Calculated properties

We ran HSE06 + spin-orbit coupling on HgRb2SnTe4 (I-42m, tetragonal) and found that its Seebeck coefficient S (undoped, DOS scattering, 600 K) is -836 uV/K and its Seebeck coefficient S (undoped, DOS scattering, 900 K) is -568 uV/K.
We ran r2SCAN+U and HSE06 on FeMoNbO6 (P4_2nm, tetragonal) and found that its electronic contribution to the dielectric constant is 6.35, its refr. index is 2.52, its linear birefringence is 0.003, its reflectance in the transparent region below the gap is 0.187, its electronic polarizability αe is 15.7 Å³ per formula unit and its highest polar LO phonon frequency is 829 cm⁻¹.
When MnSnTe2 (R-3m, rhombohedral) (300 K) is calculated with r2SCAN+rVV10 (remark: metallic, and in good metals electrons carry most of the heat; the lattice part leaves out scattering by electrons, so may be too high), the lattice contribution to the thermal conductivity along a within one grain of size 100 nm is 1.4 W/(m K), the lattice contribution to the thermal conductivity along b within one grain of size 100 nm is 1.4 W/(m K) and the κL ∥ c (within one 100 nm grain) is 1.7 W/(m K).
We ran HSE06 on La2O7Si2 (C2/m, monoclinic) and found that its electronic contribution to the dielectric constant is 3.03, its refr. index is 1.74, its linear birefringence is 0.076, its reflectance in the transparent region below the gap is 0.073 and its electronic polarizability αe is 15.6 Å³ per formula unit. Experimentally, La2O7Si2 (phase not stated) has a refractive index of 1.752 (at 589 nm, least principal value).